{"compound": "NbTe2", "space_group": "P-6m2", "system": "sheet, 2 layers", "method": "rVV10", "work function [eV]": 5.23}
{"compound": "InPd2", "space_group": "#62", "system": "(100) surface, 5.6 Å slab", "method": "WC", "remark": "doubtful: it includes the strain energy of another functional's geometry", "surface energy [J/m²]": 1.45}
{"compound": "Ni3V", "space_group": "#59", "system": "(100) surface, 8.1 Å slab", "method": "HSE06", "remark": "doubtful: it includes the strain energy of another functional's geometry", "surface energy [J/m²]": 2.36}
{"compound": "Pt2Au3Ag2", "space_group": "C2/m", "system": "(001) surface, 17.0 Å film", "method": "HSE06", "density of states within about 0.2 eV of the Fermi level [states/eV per atom]": 0.300}
{"compound": "MgNaCsO2", "space_group": "#15", "system": "(110) surface, 10.0 Å slab", "method": "HSE06", "mean distance to the nearest neighbour [Å]": 2.215, "distance between the film's outermost nuclei [Å]": 9.975, "shortest distance between two atoms [Å]": 1.986}
{"compound": "PbAg2Br4", "space_group": "#12", "system": "(110) surface, 8.5 Å slab", "method": "HSE03", "remark": "doubtful: it includes the strain energy of another functional's geometry", "surface energy [J/m²]": 0.11}
{"compound": "TiNaCs2Cl6", "system": "slab model of the (110) surface, ≈11 Å thick, Cl → Br substitution at the outermost Cl sites", "method": "PBEsol", "work function [eV]": 4.03}
{"compound": "Hf4SnC2Se", "space_group": "P-6m2", "system": "(11-20) surface, 5.0 Å film", "method": "r2SCAN", "work function [eV]": 3.55}
{"compound": "SnInZn2Ba", "space_group": "#129", "system": "(100) surface, 9.3 Å slab", "method": "r2SCAN", "surface energy [J/m²]": 0.73}
{"compound": "VK2Br6", "space_group": "#12", "system": "(110) surface, 11.7 Å slab", "method": "r2SCAN+SOC", "largest spin moment on one atom [μB]": 1.097, "largest orbital moment on one atom, in size [μB]": 0.016}
{"compound": "SnTi3", "space_group": "#221", "system": "tin-site niobium (Nb_Sn), substituted fraction x = 1/8", "method": "HSE06", "substitution energy [eV]": 1.25}
{"compound": "Bi2LiK2Cs3", "space_group": "#166", "method": "mBEEF", "formation energy [eV per atom]": -0.45}